{"compound": "Cu2Co", "space_group": "No. 139", "system": "under biaxial strain of +2% in the (110) plane, other dimensions fixed", "method": "vdW-DF-cx", "average DOS within approximately ±0.2 eV of the Fermi level [states/eV per atom]": 0.857, "Fermi velocity averaged over the Fermi surface [10⁵ m/s]": 3.471, "spin polarization around the Fermi energy [%]": -63.35, "largest on-site spin moment [μ_B]": 1.579, "strain energy [meV/atom]": 10.89, "mean biaxial stress (tension positive) [GPa]": 7.228}
{"compound": "NbTa2Si6", "space_group": "No. 21", "system": "+3% (001) biaxial strain", "method": "r2SCAN meta-GGA", "average DOS within approximately ±0.2 eV of the Fermi level [states/eV per atom]": 0.320, "strain energy [meV/atom]": 31.80, "mean biaxial stress (tension positive) [GPa]": 11.04}
{"compound": "PtCo4Fe3", "space_group": "No. 65", "method": "r2SCAN meta-GGA", "average DOS within approximately ±0.2 eV of the Fermi level [states/eV per atom]": 0.468, "spin polarization around the Fermi energy [%]": -48.89, "largest on-site spin moment [μ_B]": 3.015}
{"compound": "Ta3Se4S2", "system": "2D form", "method": "DFT (PBEsol)", "average DOS within approximately ±0.2 eV of the Fermi level [states/eV per atom]": 0.498}
{"compound": "GaAl", "space_group": "R-3m", "method": "DFT (PBE)", "average DOS within approximately ±0.2 eV of the Fermi level [states/eV per atom]": 0.414, "Fermi velocity averaged over the Fermi surface [10⁵ m/s]": 13.83}
{"compound": "Mo5Ta", "space_group": "No. 65", "method": "SCAN", "remark": "doubtful: the average over energy may be far from the value at the Fermi level itself, and can even change the other way", "average DOS within approximately ±0.2 eV of the Fermi level [states/eV per atom]": 0.508}
{"compound": "AuNi4Co2Fe", "space_group": "No. 25", "method": "DFT (PBEsol)", "average DOS within approximately ±0.2 eV of the Fermi level [states/eV per atom]": 1.018, "spin polarization around the Fermi energy [%]": -68.43, "largest on-site spin moment [μ_B]": 2.666}
{"compound": "Fe2InAgTe4", "space_group": "No. 121", "system": "+1.5% (001) biaxial strain", "method": "DFT (PBEsol)", "average DOS within approximately ±0.2 eV of the Fermi level [states/eV per atom]": 0.884, "largest on-site spin moment [μ_B]": 2.823, "strain energy [meV/atom]": 1.680, "mean biaxial stress (tension positive) [GPa]": 0.659}